Simulation summary

r2SCAN on HSE06 geometries predicts that a defect pair of a substitutional C atom and a substitutional Bi atom (CGe–BiGe) in Ge (at the measured lattice, charge 0, spin 1/2, about C3v symmetry, nucleus: Ge with 4 Ge at 2.43 to 2.45 Å, 6.61 Å from the atom with the most spin, mean of 3 alike) (remark: the isotropic part lacks core polarization) has a ⁷³Ge isotropic HF parameter a of -6.76 MHz and a uniaxial part (A∥ − A_iso)/2 of the Ge-73 hyperfine tensor of -0.59 MHz.